Simulation summary

film of δ-TaNi3 (010) on cubic Li2AgSb (110) by r²SCAN+rVV10 with HSE06 band edges (remark: this method failed a lab check: a barrier's change between two metals on one substrate) → Schottky barrier Φ_n 0.86 eV, Schottky barrier Φ_p -0.20 eV